DFT results

crystal  space group  system  functional  remark  result
α-cristobalite SiO2(101) with 4.9 single silanols per nm²  -  etch step (*O)3Si(OCH3) + H2O(g) → (*O)3Si(OH) + CH3OH(g) (H2O replacing OCH3), 1.63 nm² cell  r2SCAN+rVV10  charges from the smooth valence density  Bader charge of the reacting Si atom at the transition state 3.25 e; Bader charge of the reacting H atom at the transition state 0.66 e
amorphous phase of In-Ga-Zn-O with 5:1:6 cation stoichiometry  -  In atom (bonded to 6 O at 2.12 to 2.41 Å), pristine, quenched model 4  r2SCAN with semicore states  such values missed their lab check, which had only other elements; a learned potential made the glass  quadrupole coupling C_Q of ¹¹⁵In -139 MHz
interstitial H in amorphous InGaZnO4 of low density (5.53 g/cm³)  -  mean over sites  r2SCAN + transition-state theory  a learned potential made the glass; not checked against measurements; in r2SCAN it would probably ionise first at some sites  log10 of the lowest-barrier hop's rate per second (charge -1, H moves among the metals, at 100 °C) 1.2; log10 of the lowest-barrier hop's rate per second (charge -1, H moves among the metals, at 250 °C) 4.6; log10 of the lowest-barrier hop's rate per second (charge -1, H moves among the metals, at 400 °C) 6.5
O-precovered Ru(0001) (0.25 ML, hcp sites, 2×2)  -  surface Ru atom (bonded to H and 9 Ru; 1.2 Å below the adsorbate-free surface's top heavy atom) beside intact adsorbed NEt3, coverage = 0.99/nm2  r2SCAN on r2SCAN+rVV10 geometries  -  Bader charge of Ru (ground state) -0.01 e; Bader charge of Ru (with the core hole, counting its charge) -0.29 e
gas-phase dissociation InH(NMe3) → In(NMe3) + H  -  -  B2GP-PLYP-D3(BJ)//ωB97X-D3(BJ)  not checked against measurements  bond dissociation energy at 0 K 2.51 eV
Si(100)-(2×1), with one H on each dimer atom  -  C atom (in C2H6Al; bonded to 3 H and Al; one of 2 alike) of reacted AlHMe2 (inserted into a surface Si-Si bond), coverage 0.85 per nm²  r2SCAN on r2SCAN+rVV10 geometries  other products may be lower  Bader charge of C (ground state) -0.71 e; Bader charge of C (with the core hole, counting its charge) -1.37 e; adsorbate's gain of Bader electrons with the core hole (which overstates the charge transfer) 0.19
ZnO(s)  P63mc  etch reaction ZnO(s) + 2 HCl(g) + 2 THF(g) → ZnCl2(THF)2(g) + H2O(g)  HSE06-D3(BJ)//r2SCAN+rVV10  only r2SCAN+rVV10 has a lab check's verdict  overall reaction energy per atom removed -1.52 eV
O-covered Ir(111) (0.25 ML, fcc sites, 2×2)  -  surface Ir atom (bonded to 9 Ir, and to C of the adsorbate; 1.0 Å below the adsorbate-free surface's top heavy atom) beside reacted W(CO)6 (split into C4O4W (on Ir and O) and 2 × CO (on Ir)), coverage = 0.98/nm2  RPBE ΔSCF on r2SCAN+rVV10 geometries  its lab check passed, but had no case like this; other products may be lower  core-level Ir 4f7/2 binding energy (from the Fermi level, calibrated to one measured line) 60.54 eV; core-level Ir 4f7/2 binding-energy shift (relative to the substrate's own line) -0.27 eV
AlN  P63mc  wurtzite structure, in tension along [0001], other stresses relaxed  r2SCAN  -  true tensile stress (at 15% tensile strain) 42.5 GPa; true tensile stress (at 15.8% tensile strain) 42.7 GPa; true tensile stress (at 17.5% tensile strain) 42.0 GPa; true tensile stress (at 20% tensile strain) 36.9 GPa
amorphous Al₂O₃ film surface with an areal OH density of 7.2/nm²  -  Mo(CO)6 adsorbed on a full inhibitor layer of butyltrihydroxysilane (bound by Si(nBu)(OH)3 + OH* → SiC4H11O3* + H2O; 3.6 per nm²), less one molecule per cell,, supercell area of 1.11 nm²  transition-state theory on ωB97M-V//r2SCAN+rVV10  not checked against measurements; one patch of a glass that a learned potential made; the reference layer relaxed to a lower form; the slab has a lower form; with estimated vibrations  Arrhenius activation energy of molecular desorption (250 °C) 0.69 eV; log10 of the rate constant of molecular desorption in s⁻¹ (150 °C) 8.1; log10 of the rate constant of molecular desorption in s⁻¹ (250 °C) 9.7; log10 of the rate constant of molecular desorption in s⁻¹ (350 °C) 10.8
hydroxylated m-HfO₂(1̄11) with 2.3 terminal and 2.3 bridging OH groups per nm²  -  band of the bend of OH bonded to two Hf (mixed with the Hf-O stretch of OH bonded to two Hf; the 4th highest in wavenumber of 5 such; one mode per cell) at the reacting site after the step O-H* + HfBr4 → O-HfBr3* + HBr, simulation cell of 1.3 nm²  r2SCAN+rVV10  the product may have lower forms; less sure, as it couples to atoms that were held  share of the named motion in the band 53 %
3C-SiC (F-43m) with Te on 3.7% of the C sites (1.8×10²¹ cm⁻³)  -  periodic array of neutral dopants, at the undoped r2SCAN lattice, no spin-orbit coupling  HSE06 on r2SCAN geometries  not checked against measurements  Fermi level above the conduction band edge (undoped host with as many electrons in rigid bands) 1.082 eV; density of states at the Fermi level (undoped host with as many electrons in rigid bands) 5.9e+21 per eV per cm³